| Crystal | Case | Functional | Remark | Surface-normal component of the infrared intensity per cell [km/mol] |
|---|---|---|---|---|
| Si(100)-(2×1), with one NH2 and one H on each dimer, and every NH2 on the same side of the row | band of the N-H stretch of weakly hydrogen-bonded NH bonded to Mo and Si (one mode per cell) at the reacting site after the step N-H* + MoO2Cl2 → N-MoO2Cl* + HCl, 1.2 nm² cell | r2SCAN+rVV10 | not checked against measurements; this method's intensities are noisy on Si and Ge, and weak ones by twofold or more; the product may have lower forms | 7.9 |
| α-cristobalite SiO2(101) with 4.9 single silanols per nm² | band of the torsion of OH bonded to Si (one mode per cell) at the reacting site before the step O-HfCl3* + H2S → O-HfCl2(SH)* + HCl (earlier: HfCl4 binds at O-H and loses Cl as HCl), 1.6 nm² cell | r2SCAN+rVV10 | not checked against measurements | 3.5 |
| β-Si3N4(0001) with 6.0 NH2 and 6.0 NH per nm² | band of the bend of NH bonded to two Si (the 3rd highest in wavenumber of 3 such; one mode per cell) at the reacting site after the step N-H* + SiMe3Cl → N-SiMe2Cl* + CH4, 1.5 nm² cell | rev-vdW-DF2 | not checked against measurements; the product may have lower forms | 0.4 |